Simulation summary

[HSE06] Cd3SnBr8 (R-3m): computed single-layer band gap = 3.13 eV
[r²SCAN+U+rVV10] NaW2O2Br6 (Imm2): computed single-layer band gap = 0.00 eV
[HSE06] Eu(NH3)2(BH4)2 (Pbcn): computed single-layer band gap = 2.77 eV
[HSE06] TaNSe (R-3m): computed single-layer band gap = 0.69 eV
[HSE06] SnGe2TeSe2 (Cmc21): computed single-layer band gap = 1.09 eV
[HSE06] BiAlO3 (R-3): computed single-layer band gap = 4.50 eV
[HSE06] Ca2AtBr3 (R-3m): computed single-layer band gap = 5.21 eV
[HSE06] CaZnPI (R-3m): computed single-layer band gap = 1.96 eV
[HSE06] MgHfCl6 (P-31c): computed single-layer band gap = 5.64 eV
[HSE06] C14H20Co3N22O10 (P-1): computed single-layer band gap = 3.80 eV
[r²SCAN+rVV10] C16H14K2N6O5 (C2): computed single-layer band gap = 3.44 eV, computed E_g,dir (monolayer) = 3.61 eV
[r²SCAN+rVV10] NaBC6H3F5 (P21): computed single-layer band gap = 4.26 eV, computed E_g,dir (monolayer) = 4.30 eV
[HSE06] indium selenide chloride (InSeCl) (P21/c): computed single-layer band gap = 3.43 eV
[HSE06] BaAl2Cl8 (P2/c): computed single-layer band gap = 7.13 eV
[HSE06] Sb2S3 (P-1): computed single-layer band gap = 3.11 eV
[HSE06] Ac2CdBr8 (C2/m): computed single-layer band gap = 4.45 eV
[HSE06] TlAuBr6 (P-1): computed single-layer band gap = 2.24 eV
[r²SCAN+rVV10] CuTe2Cl (P21/c): computed single-layer band gap = 1.03 eV, computed E_g,dir (monolayer) = 1.24 eV, computed E_g (monolayer, with SOC) = 1.00 eV
[r²SCAN+rVV10] Mg(ClO3)2·2H2O (P21/c): computed single-layer band gap = 6.26 eV, computed E_g,dir (monolayer) = 6.27 eV
[HSE06] cadmium pertechnetate (CdTc2O8) (P-3m1): computed single-layer band gap = 5.12 eV
[HSE06] Ca2In2S5 (P-3m1): computed single-layer band gap = 1.91 eV
[r²SCAN+rVV10] manganese diselenide (MnSe2) (R-3m): computed single-layer band gap = 0.00 eV, computed single-spin-channel gap of an isolated layer = 0.52 eV
[HSE06] K(H2S)(SH) (Cmc21): computed single-layer band gap = 5.08 eV
[HSE06] Li2HfI6 (R-3): computed single-layer band gap = 3.15 eV
[HSE06] CrPSe3S (C2/m): computed single-layer band gap = 1.43 eV
[HSE06] C5H6AgN3O3 (P1): computed single-layer band gap = 3.78 eV
[r²SCAN+rVV10] indium(I) chloride (InCl) (Cmcm): computed single-layer band gap = 3.23 eV
[HSE06] CaHPO3·H2O (P21/c): computed single-layer band gap = 7.58 eV
[HSE06] C4H4CdCl2N6 (C2/c): computed single-layer band gap = 5.51 eV
[HSE06] NbSe2Br2 (P-1): computed single-layer band gap = 2.09 eV
[r²SCAN+rVV10] SbP2 (C2/m): computed single-layer band gap = 0.00 eV
[r²SCAN+rVV10] barium diselenite (BaSe2O5) (C2/c): computed single-layer band gap = 3.70 eV, computed E_g,dir (monolayer) = 3.74 eV